DFT results

Calculations on As on Si's site next to a vacancy of O in α-quartz SiO2 [P3221] (net spin 0 μB at charge +1 and 1 μB at charge 0, in a metastable form at charge +1) with DFT-r2SCAN (remark: such values missed their lab check) yield a relaxation energy in charge state +1, from the equilibrium geometry of charge state 0 of 1.70 eV, a Huang–Rhys factor for lattice relaxation after the charge-state change 0 → +1, evaluated in charge state +1 of 75, an effective phonon frequency ħΩ for charge state +1 in the +1/0 configuration coordinate diagram of 19 meV, a relaxation energy in charge state 0, from the equilibrium geometry of charge state +1 of 1.90 eV, a Huang–Rhys factor for lattice relaxation after the charge-state change +1 → 0, evaluated in charge state 0 of 78 and an effective phonon frequency ħΩ for charge state 0 in the +1/0 configuration coordinate diagram of 21 meV.
Calculations on a C–H defect pair (C_O–Hᵢ) in m-HfO₂ (on the O site with 4 Hf neighbours at a mean 2.20 Å, net spin 1 μB at charge 0 and 0 μB at charge -1, in a metastable form at charge 0) with DD-r²SCAN (remark: one charge is never the lowest (negative U); such values missed their lab check) yield a relaxation energy in charge state 0, from the equilibrium geometry of charge state -1 of 1.07 eV, a Huang–Rhys factor for lattice relaxation after the charge-state change -1 → 0, evaluated in charge state 0 of 28, an effective phonon frequency ħΩ for charge state 0 in the 0/-1 configuration coordinate diagram of 32 meV, a relaxation energy in charge state -1, from the equilibrium geometry of charge state 0 of 1.11 eV, a Huang–Rhys factor for lattice relaxation after the charge-state change 0 → -1, evaluated in charge state -1 of 28 and an effective phonon frequency ħΩ for charge state -1 in the 0/-1 configuration coordinate diagram of 34 meV.
With DFT-HSE06, we obtain for a Ga–C defect pair (Ga_Si–Cᵢ) in Si (net spin 1 μB at charge 0 and 0 μB at charge -1, in a metastable form at charge -1) (remark: such values missed their lab check) a relaxation energy in charge state 0, from the equilibrium geometry of charge state -1 of 0.08 eV, a Huang–Rhys factor for lattice relaxation after the charge-state change -1 → 0, evaluated in charge state 0 of 2.4, an effective phonon frequency ħΩ for charge state 0 in the 0/-1 configuration coordinate diagram of 33 meV, a relaxation energy in charge state -1, from the equilibrium geometry of charge state 0 of 0.08 eV, a Huang–Rhys factor for lattice relaxation after the charge-state change 0 → -1, evaluated in charge state -1 of 2.3 and an effective phonon frequency ħΩ for charge state -1 in the 0/-1 configuration coordinate diagram of 34 meV.
Calculations on Cu on Ge's site in diamond-cubic Ge [Fd-3m] (net spin 2 μB at charge -1 and 1 μB at charge -2) with DFT-r2SCAN (remark: the spin is unsure; depends on the cell's size; such values missed their lab check) yield a relaxation energy in charge state -1, from the equilibrium geometry of charge state -2 of 0.03 eV, a Huang–Rhys factor for lattice relaxation after the charge-state change -2 → -1, evaluated in charge state -1 of 2.8, an effective phonon frequency ħΩ for charge state -1 in the -1/-2 configuration coordinate diagram of 10 meV, a relaxation energy in charge state -2, from the equilibrium geometry of charge state -1 of 0.03 eV, a Huang–Rhys factor for lattice relaxation after the charge-state change -1 → -2, evaluated in charge state -2 of 2.7 and an effective phonon frequency ħΩ for charge state -2 in the -1/-2 configuration coordinate diagram of 11 meV.
Calculations on substitutional Nb on the Si site (Nb_Si) in 4H-SiC (on the quasi-cubic site of Si, net spin 0 μB at charge +1 and 1 μB at charge 0) with DD-r²SCAN (remark: such values missed their lab check) yield a relaxation energy in charge state +1, from the equilibrium geometry of charge state 0 of 0.37 eV, a Huang–Rhys factor for lattice relaxation after the charge-state change 0 → +1, evaluated in charge state +1 of 6.8, an effective phonon frequency ħΩ for charge state +1 in the +1/0 configuration coordinate diagram of 47 meV, a relaxation energy in charge state 0, from the equilibrium geometry of charge state +1 of 0.35 eV, a Huang–Rhys factor for lattice relaxation after the charge-state change +1 → 0, evaluated in charge state 0 of 6.6 and an effective phonon frequency ħΩ for charge state 0 in the +1/0 configuration coordinate diagram of 44 meV.
Calculations on a Mn–vacancy defect pair (Mn_Ga–V_Ga) in GaN (net spin 1 μB at charge +2 and 2 μB at charge +1) with DFT-HSE06 (remark: the spin is unsure; may be a broken-symmetry spin state; such values missed their lab check) yield a relaxation energy in charge state +2, from the equilibrium geometry of charge state +1 of 0.65 eV, a Huang–Rhys factor for lattice relaxation after the charge-state change +1 → +2, evaluated in charge state +2 of 17, an effective phonon frequency ħΩ for charge state +2 in the +2/+1 configuration coordinate diagram of 33 meV, a relaxation energy in charge state +1, from the equilibrium geometry of charge state +2 of 0.61 eV, a Huang–Rhys factor for lattice relaxation after the charge-state change +2 → +1, evaluated in charge state +1 of 16 and an effective phonon frequency ħΩ for charge state +1 in the +2/+1 configuration coordinate diagram of 33 meV.
With DFT-r2SCAN, we obtain for a C interstitial (Cᵢ) in β-Si₃N₄ [P6₃/m] (net spin 1 μB at charge -1 and 0 μB at charge -2, in a metastable form at charge -1) (remark: such values missed their lab check) a relaxation energy in charge state -1, from the equilibrium geometry of charge state -2 of 1.38 eV, a Huang–Rhys factor for lattice relaxation after the charge-state change -2 → -1, evaluated in charge state -1 of 37, an effective phonon frequency ħΩ for charge state -1 in the -1/-2 configuration coordinate diagram of 33 meV, a relaxation energy in charge state -2, from the equilibrium geometry of charge state -1 of 1.26 eV, a Huang–Rhys factor for lattice relaxation after the charge-state change -1 → -2, evaluated in charge state -2 of 24 and an effective phonon frequency ħΩ for charge state -2 in the -1/-2 configuration coordinate diagram of 48 meV.
Calculations on substitutional P on the Al site (P_Al) in sapphire (Al₂O₃) (net spin 0 μB at charge -2 and 1 μB at charge -3) with HISS (remark: one charge is never the lowest (negative U); such values missed their lab check) yield a relaxation energy in charge state -2, from the equilibrium geometry of charge state -3 of 2.22 eV, a Huang–Rhys factor for lattice relaxation after the charge-state change -3 → -2, evaluated in charge state -2 of 45, an effective phonon frequency ħΩ for charge state -2 in the -2/-3 configuration coordinate diagram of 44 meV, a relaxation energy in charge state -3, from the equilibrium geometry of charge state -2 of 2.63 eV, a Huang–Rhys factor for lattice relaxation after the charge-state change -2 → -3, evaluated in charge state -3 of 52 and an effective phonon frequency ħΩ for charge state -3 in the -2/-3 configuration coordinate diagram of 46 meV.
Calculations on substitutional W on the Ga site (W_Ga) in InGaZnO₄ [P2/m] (with its cations ordered, net spin 0 μB at charge +3 and 1 μB at charge +2) with DFT-r2SCAN (remark: from an extrapolated curve; such values missed their lab check) yield a relaxation energy in charge state +2, from the equilibrium geometry of charge state +3 of 0.85 eV and a Huang–Rhys factor for lattice relaxation after the charge-state change +3 → +2, evaluated in charge state +2 of 22.